Formula & Symmetry & Method & D(E) averaged from about 0.4 eV below to about 0.4 eV above E$_{F}$ [states/eV per atom] \\
\hline
ZnAu$_{3}$Y$_{3}$Mg$_{2}$ & Cm, monoclinic & r2SCAN-L & 0.723 \\